Cu<sub>2</sub>SeS (10-10) (space group P3m1) was studied in r²SCAN, where its γ<sub>surf</sub> equals 0.36 J/m².
LuNiGe (201) (space group Pnma) (treated as non-magnetic) was studied in r²SCAN, where its vacuum work function equals 3.70 eV.
Within r2SCAN+rVV10, La9C48O8 (space group P-3m1) is found to have an enthalpy of formation of -0.80 eV/atom.
GaAl5O9 (space group Cc) was studied in r²SCAN, where its enthalpy of formation equals -3.10 eV/atom.
Within r²SCAN, a (001) slab of Ba<sub>2</sub>SrO<sub>2</sub>(O<sub>2</sub>) (space group P4/nmm) (remark: with the H2O split) is found to have an E<sub>ad</sub> for H<sub>2</sub>O adsorption of -1.35 eV.
Mg<sub>4</sub>N<sub>2</sub>Se (space group Fd-3m) was studied in r2SCAN+rVV10, where its V/N equals 15.4 Å^3/atom.
lead hafnate (space group Pnma) was studied in GGA-PBEsol, where its mass per unit volume equals 10.48 g/cm^3 and its decomposition energy (negative if stable) equals 17 meV atom⁻¹.
Within r²SCAN, Ca6Cd2As2S5 (space group Cmmm) is found to have a mass per unit volume of 3.50 g/cm^3, a decomposition energy (negative if stable) of 126 meV atom⁻¹ and an atomisation energy per atom of 4.11 eV/atom.
CaScAl<sub>3</sub>O<sub>7</sub> (space group P2<sub>1</sub>) was studied in a search for surface states (r2SCAN) (remark: may differ on a face or cut of like energy), where its calculated intrusion of empty surface bands into the bulk gap equals 1.94 eV, its calculated extension of filled surface states into the gap from the valence band edge equals 0.04 eV and its calculated total extent of surface states into the band gap equals 1.99 eV.
Within r2SCAN+rVV10, WF4 (space group Immm) is found to have a mass per unit volume of 6.76 g/cm^3, a decomposition energy (negative if stable) of 161 meV atom⁻¹ and an atomisation energy per atom of 4.91 eV/atom. When WF4 (phase not stated) is measured, the cohesive energy is 4.93 eV per atom (heats of formation).
NiGe2 (space group Cmcm) was studied in r²SCAN, where its shear modulus μ equals 27 GPa and its Young's modulus of elasticity equals 74 GPa.
palladium disulfide (space group P2<sub>1</sub>/c) was studied in r2SCAN+rVV10, where its mass per unit volume equals 4.94 g/cm^3, its decomposition energy (negative if stable) equals -28 meV atom⁻¹ and its atomisation energy per atom equals 3.87 eV/atom. When PdS2 (Pbca) is measured, the density is 4.75 g/cm³.
CaBeO2 (space group Cmcm) was studied in r²SCAN, where its enthalpy of formation equals -3.01 eV/atom.
Within the study of a molecule's splitting in DFT (r2SCAN, on a path from the gas that only a learned potential relaxed), Ti<sub>5</sub>Si<sub>4</sub> (110) (space group P4<sub>1</sub>2<sub>1</sub>2) (remark: on (110)) is found to have an activation barrier E<sub>a</sub> for dissociative adsorption of H<sub>2</sub>(g) calculated with the r2SCAN functional of 0 eV.
Within r2SCAN+rVV10, Cu2MgSiTe4 (space group Pmn2_1) is found to have a bulk modulus B<sub>0</sub> of 35 GPa.
Sr<sub>4</sub>Ti<sub>3</sub>GeO<sub>12</sub> (100) (space group P4/mmm) was studied in r²SCAN, where its γ<sub>surf</sub> equals 1.22 J/m².